Calculated properties

formula & space group & system & theory & remark & substitutional energy [eV] \\
\hline
stannite Cu₂HgSnTe₄ & - & Mn_Cu, 1 out of 8 & DFT-r2SCAN & - & -0.57 \\
Heusler LiNi$_2$Ge & - & copper-on-nickel substitution (Cu$_\text{Ni}$), 1 out of 16 & AM05 & doubtful: it includes the strain energy of another functional's geometry & 0.43 \\
hexagonal Zr$_3$Ta$_2$Ge$_3$ & P6$_3$/mcm & yttrium-on-zirconium substitution (Y$_\text{Zr}$), 1 out of 12 & DFT-HSE06 & - & 0.17 \\
cubic KNaTa$_2$O$_6$ & Fm$\bar{3}$m & lithium-on-sodium substitution (Li$_\text{Na}$), 1 out of 4 & DFT-r2SCAN & - & 0.13 \\
hexagonal YZnSn & P6$_3$/mmc & lead-on-tin substitution (Pb$_\text{Sn}$), 1 out of 12 & r2SCAN+SOC & doubtful: it includes the strain energy of another functional's geometry & 0.39 \\
Ba2N2At & P-1 & Eu substituting for Ba, 1 in 12 & DFT-PBEsol & - & -0.11 \\
wurtzite-stannite MgCu$_2$SiSe$_4$ & - & bismuth-on-silicon substitution (Bi$_\text{Si}$), 1 out of 4 & r2SCAN+rVV10 & - & 1.68 \\
monoclinic Pd$_5$Zn$_6$ & C2/m & platinum-on-palladium substitution (Pt$_\text{Pd}$) (site 3 of 3), 1 out of 15 & OFR2 & doubtful: it includes the strain energy of another functional's geometry & -0.07 \\
cubic Pd$_3$In$_7$ & Im$\bar{3}$m & tin-on-indium substitution (Sn$_\text{In}$) (4-fold site), 1 out of 28 & PET-MAD-S 1.6 (machine-learned potential) & - & 0.27 \\
triclinic Ti$_2$HgCl$_4$ & P$\bar{1}$ & sulfur-on-chlorine substitution (S$_\text{Cl}$) (site 2 of 2), 1 out of 16 & rVV10 & - & 0.67 \\
monoclinic Ba$_2$PtZn$_2$ & C2/m & palladium-on-platinum substitution (Pd$_\text{Pt}$), 1 out of 6 & PET-OMat-S (machine-learned potential) & - & 0.43 \\
AlPO4 & Cmcm & Ge substituting for P, 1 in 8 & DFT-r2SCAN & - & 5.13 \\
triclinic Pb$_3$SnSe$_2$Te$_2$ & P1 & bismuth-on-tellurium substitution (Bi$_\text{Te}$) (next to 4 Pb and 2 Sn), 1 out of 8 & DFT-HSE06 & doubtful: it includes the strain energy of another functional's geometry & 1.59 \\
RbAgZnSe2 & C2/m & Cd substituting for Ag, 1 in 6 & DFT-r2SCAN & - & 0.92 \\
cubic PdAsS & P2$_1$3 & tellurium-on-sulfur substitution (Te$_\text{S}$), 1 out of 8 & DFT-PBEsol & - & 0.72 \\
alpha2-trititanium aluminide & - & tungsten-on-aluminum substitution (W$_\text{Al}$), 1 out of 6 & DFT-r2SCAN & - & 2.11 \\
tetragonal EuCuGa$_3$ & I4mm & lead-on-gallium substitution (Pb$_\text{Ga}$) (5-fold site), 1 out of 15 & PET-OMat-S (machine-learned potential) & not the ground state & 0.77 \\
triclinic Mg$_{13}$Ag$_2$ & P$\bar{1}$ & cadmium-on-silver substitution (Cd$_\text{Ag}$), 1 out of 6 & PET-OMat-S (machine-learned potential) & - & 0.21 \\
tetragonal Zr$_4$RhGe & I422 & hafnium-on-zirconium substitution (Hf$_\text{Zr}$), 1 out of 16 & DFT-r2SCAN & - & 0.09 \\
CdI2-type silicon disulfide & - & gold-on-silicon substitution (Au$_\text{Si}$), 1 out of 9 & vdW-DF2 & - & 2.09 \\
super-Cmcm indium antimonide & - & copper-on-indium substitution (Cu$_\text{In}$) (site 2 of 2), 1 out of 12 & DFT-HSE06 & doubtful: it includes the strain energy of another functional's geometry & 0.90 \\
monoclinic Zr$_3$Ir$_2$NiZnAl$_2$ & Cm & hafnium-on-zirconium substitution (Hf$_\text{Zr}$) (site 1 of 2), 1 out of 9 & DFT-PBEsol & - & 0.02 \\
6R-tantalum diselenide & - & germanium-on-selenium substitution (Ge$_\text{Se}$) (site 1 of 4), 1 out of 16 & rVV10 & doubtful: the cells may differ in a second way, such as a distortion that only some of them made, so their differences needn't come from the stated change & 1.99 \\
post-titanite CaGe$_2$O$_5$ & - & carbon-on-oxygen substitution (C$_\text{O}$) (site 3 of 4), 1 out of 20 & DFT-HSE06 & - & 7.16 \\
monoclinic Ga$_7$P$_4$As$_3$ & Cm & magnesium-on-gallium substitution (Mg$_\text{Ga}$) (site 7 of 7), 1 out of 14 & PET-MAD-S 1.6 (machine-learned potential) & - & 0.20 \\
orthorhombic palladium diselenide & Pbca & lutetium-on-palladium substitution (Lu$_\text{Pd}$), 1 out of 8 & DFT-PBEsol & doubtful & -1.94 \\
trigonal ordered Mg$_{0.125}$Cd$_{0.875}$O & P3m1 & gold-on-cadmium substitution (Au$_\text{Cd}$) (site 2 of 3), 1 out of 21 & DFT-r2SCAN & - & 3.41 \\
chalcopyrite AgAlSe2 & I-42d & Sc substituting for Al, 1 in 10 & SevenNet-l3i5 (machine-learned potential) & - & -1.31 \\
Ru2PtGa4 & I4/mmm & Ir substituting for Pt, 1 in 4 & DFT-HSE06 & doubtful: it includes the strain energy of another functional's geometry & -0.12 \\
hexagonal Ga2S3 & P61 & Sb substituting for S (site 1 of 3), 1 in 18 & PBEsol+D3 & doubtful: it includes the strain energy of another functional's geometry & 2.10 \\
tetragonal digallium pentatelluride & I4/m & molybdenum-on-gallium substitution (Mo$_\text{Ga}$), 1 out of 8 & DFT (LDA) & doubtful: it includes the strain energy of another functional's geometry & 2.93 \\
Cr3Si-type V$_3$Ni & - & tungsten-on-nickel substitution (W$_\text{Ni}$), 1 out of 8 & OFR2 & doubtful: it includes the strain energy of another functional's geometry & 0.71 \\